wurtzite aluminum nitride in P6_3mc, magnesium atom occupying an aluminum lattice site neighboring a vacancy on the nitrogen sublattice, charge -1, spin 1/2, about Cs symmetry, nucleus: N with 3 Al at 1.85 Å and 1 Mg at 2.07 Å, 4.87 Å from the atom with the most spin by hybrid DFT (HSE06) -> isotropic hyperfine parameter A_iso of ¹⁴N 3.61 MHz, dipolar hyperfine coupling T of ¹⁴N (A∥ = A_iso + 2T) 0.32 MHz, e²Qq/h (¹⁴N) -0.45 MHz, quadrupolar asymmetry parameter η_Q 0.36, net unpaired spin inside the atomic Voronoi polyhedron 0.007 electrons, net s-electron spin within the atom's projector augmented-wave sphere 0.001 electrons
hexagonal boron nitride, nitrogen-on-boron antisite neighboring a vacancy on the boron sublattice, at the measured lattice, charge +1, spin 1, about C2v symmetry, nucleus: N with 1 N at 1.36 Å and 2 B at 1.44 to 1.45 Å, 1.36 Å from the atom with the most spin, mean of 2 alike by r2SCAN on HSE06 geometries (remark: in a test radical the isotropic part was over 25% off the all-electron value) -> isotropic hyperfine parameter A_iso of ¹⁴N 0.65 MHz, dipolar hyperfine coupling T of ¹⁴N (A∥ = A_iso + 2T) 2.64 MHz